With r²SCAN, we obtain for Ba2SnPbOs2O12 (C2) a net moment of 0.11 μB/atom.
Calculations on the (110) surface of MgZrNi2Bi2 (I-42d) (4.4 Å film) with r²SCAN yield a mean distance to the nearest neighbour of 2.508 Å, a distance between the film's outermost nuclei of 2.881 Å and a shortest distance between two atoms of 2.342 Å.
With r²SCAN, we obtain for lanthanum-site strontium (Sr_La) (6-fold site) in La3Pt9AlB2 (P-3m1) (1 out of 6) a density of states within about 0.4 eV of the Fermi level of 0.223 states/eV per atom.
Calculations on a neutral indium-on-phosphorus antisite defect (In_P) in In5NP4 (I-4) (30-site supercell) with HSE12s yield a calculated widest gap near the Fermi level of 0.354 eV and a calculated gap between filled and empty levels of 0.258 eV.
With PET-MAD-S 1.6 (machine-learned potential), we obtain for Nb3CAs (Cmcm) a volume of 14.8 Å³/atom.
With r²SCAN+D3(BJ), we obtain for the neutral vanadium vacancy (Vac_V) (site 3 of 3) in vanadium(IV) telluride (P-6m2) (36-site supercell) a density of states within about 0.4 eV of the Fermi level of 0.476 states/eV per atom, a spin polarisation near the Fermi level of 59.26 %, a net spin moment of the cell of 11.49 μB and a largest spin moment on one atom of 1.469 μB.
With PBEsol+D3(BJ), we obtain for Ba3CaSe4 (Cmmm) (remark: doubtful: it includes the strain energy of another functional's geometry) an energy of formation of -2.02 eV/atom.
With r²SCAN, we obtain for Tl2VCl5F (I4mm) (remark: doubtful: the cell and its end members may not have kept one structure) an energy of mixing from Tl2VF6 and Tl2VCl6 in the Fm-3m structure of -29.33 meV/atom.
With GGA-PBEsol, we obtain for RuNi4Si10 (R-3m) a density of states within about 0.4 eV of the Fermi level of 0.274 states/eV per atom.
With r²SCAN, we obtain for Cd substituting for Al in Sr3Al2Si2 (C2/m) (1 in 10) a lattice constant a of 6.430 Å, a lattice constant b of 19.25 Å, a lattice constant c of 4.231 Å, a mean distance from the doped site to its 3 nearest neighbours of 2.637 Å and a change in volume per atom of 0.728 %.
Calculations on TiSi3O8 (P2/m) with r²SCAN yield a lattice constant a of 4.285 Å, a lattice constant b of 2.732 Å, a lattice constant c of 8.651 Å and a β of the conventional cell of 90.11 °.
Calculations on Co2Pd3Ni (P3m1) with GGA-PBEsol yield a bulk modulus of 214 GPa.
With r²SCAN+rVV10, we obtain for a sheet of TiSnPtS6 (Cm) (1 layer) an electron affinity of 5.35 eV.
With BEEF-vdW, we obtain for a (100)-oriented Hf4Se surface (I-42d) (16.5 Å thin film) (remark: doubtful: it includes the strain energy of another functional's geometry) a surface energy of 1.61 J/m2.
Calculations on the neutral platinum vacancy (V_Pt) (4-fold site) in Ca2Pt3AgGe4 (P-4m2) (30-site supercell) with TASK yield a density of states within about 0.4 eV of the Fermi level of 0.385 states/eV per atom.
Calculations on the neutral magnesium vacancy (V_Mg) in Mg2Ga3AlO8 (C2/m) (28-atom host supercell, chemical potentials taken from the elemental phases) with SevenNet-0+D3(BJ) (machine-learned potential) yield a defect formation energy of 9.08 eV.
Calculations on a (100)-oriented HfRhAl surface (Pnma) (12.6 Å thin film) with r²SCAN yield a calculated band gap of 0.00 eV.
With MACE-MPA-0 (machine-learned potential), we obtain for the (100) surface of MoSi2-type Au2Al (I4/mmm) (10.0 Å film) a surface energy of 1.06 J/m2.
Calculations on a (100)-oriented Fr4RbBr5 surface (Immm) (10.2 Å thin film) with HSE yield an ionization energy of 6.05 eV.
Calculations on Ag substituting for Au in Ba2MgAu6Si (R-3m) (1 in 18) with r²SCAN yield a lattice constant a of 6.804 Å, a lattice constant c of 18.35 Å, a mean distance from the doped site to its 6 nearest neighbours of 2.798 Å and a change in volume per atom of 0.176 %.
Calculations on a neutral silver-on-copper antisite defect (Ag_Cu) in Ag2Cu (P4/mmm) (24-site supercell) with r²SCAN yield a mean outward shift of the defect site's first shell of neighbours of 0.044 Å and a largest shift of a host atom of 0.073 Å.
Calculations on Rb2NbBr2I4 (C2/m) with vdW-DF3-opt2 (remark: doubtful: it includes the strain energy of another functional's geometry) yield an energy of formation of -1.36 eV/atom.
Calculations on a 2D sheet of InGeTe (R-3m) (1 layer thick) with r²SCAN+rVV10 yield an electron affinity of 4.93 eV.
With r²SCAN, we obtain for a (110)-oriented MnRhNiGa surface (F-43m) (6.2 Å thin film) a surface energy of 1.81 J/m2.
With rVV10, we obtain for the neutral molybdenum vacancy (V_Mo) (next to 2 Mo, 2 Nb and 4 Ti) in Ti2NbMo5 (I4/mmm) (32-site supercell) a density of states within about 0.4 eV of the Fermi level of 1.046 states/eV per atom.
With DD-PBE0, we obtain for CdAt2 (C2/m) a calculated widest gap near the Fermi level of 2.118 eV and a calculated gap between filled and empty levels of 2.118 eV.
Calculations on aluminum-site lead (Pb_Al) (next to 2 Al and 6 Au) in La2Au7Al3 (P2/m) (1 out of 6) with PET-MAD-S 1.6 (machine-learned potential) yield a substitution energy of 0.84 eV.
Calculations on a (100)-oriented niobium tetratelluride surface (P4/mcc) (6.5 Å thin film) with HSE yield a surface energy of 0.09 J/m2.
With rev-vdW-DF2, we obtain for a (001)-oriented KLiCu2Cl4 surface (I222) (16.0 Å thin film) (remark: doubtful: the result may owe much to the strain of another method's geometry) an electron affinity of 3.31 eV.
With BEEF-vdW, we obtain for yttrium-site strontium (Sr_Y) in YGaN2 (P3m1) (1 out of 9) a net spin moment of the cell of 1 μB and a largest spin moment on one atom of 0.506 μB.
With r²SCAN, we obtain for ScMnAlS4 (Imma) a lattice constant a of 7.291 Å, a lattice constant b of 7.367 Å and a lattice constant c of 10.39 Å.
Calculations on MoMnGaC (P-3m1) with GGA-PBEsol yield a bulk modulus of 189 GPa.